Calculated properties

bulk BAs (F-43m) in which 1.56% of the boron sites are occupied by silicon (impurity density 5.7×10²⁰ cm⁻³), neutral dopants arranged periodically, fixed undoped r2SCAN cell, without spin-orbit interaction by r2SCAN (remark: the same calculation in HSE06 missed its lab check) => calculated shift in bandgap energy from the undoped to the doped crystal (host-like band edges) -0.044 eV